First-principles data

| formula | space group | method | shear modulus of elasticity [GPa] | Young's modulus E [GPa] |
|---|---|---|---|---|
| CdSe2 | Pbca | r2SCAN+rVV10 | 19 | 52 |